DFT results

compound; system; method; remark; quadrupole coupling C_Q of ¹⁷O [MHz]; field-gradient asymmetry η
melt-quenched amorphous InGaZnO4 (quench rate 270 K/ps); "O atom (neighbours Ga at 1.89 Å (which has 4 O), In at 2.06 Å (5 O), In at 2.07 Å (5 O); 2.47 Å from the defect) at interstitial H (charge -1; as H on metal; nearest metals Ga at 1.8 Å, Zn at 1.8 Å, Zn at 2.0 Å, Ga at 2.7 Å and In at 3.5 Å)"; LAK on r2SCAN geometries; "such values missed their lab check; a learned potential made the glass; usually not the lowest form at this charge"; 5.85; 0.23